With optB88-vdW//rev-vdW-DF2, we obtain for I_ad on Ni(111) (remark: the same calculation in rev-vdW-DF2 missed its lab check) an adsorption energy (negative if bound) of -3.14 eV and a formation energy (against HI(g) and H2(g)) of -2.06 eV.

Calculations on N2 adsorbed on Si/Ti-terminated C54-TiSi2(131) (axes a < b < c) with RPBE//rev-vdW-DF2 (remark: the same calculation in rev-vdW-DF2 missed its lab check) yield an adsorption energy (negative if bound) of -0.14 eV and a formation energy (against NH3(g) and H2(g)) of 1.47 eV.